PBEsol ΔSCF on r2SCAN+rVV10 geometries predicts that a surface Ta atom (bonded to 3 N, and to O of the adsorbate; level with the adsorbate-free surface's top heavy atom) beside reacted EtOH (split into C2H5O (on Ta) and H (on Ta)) on bare θ-TaN(0001), ending in Ta (coverage 1.12 per nm²) (remark: its lab check passed, but had no case like this; the surface is metastable, as it has a lower form; other products may be lower) has a Ta 4f7/2 core-level shift with respect to the substrate line of -0.45 eV.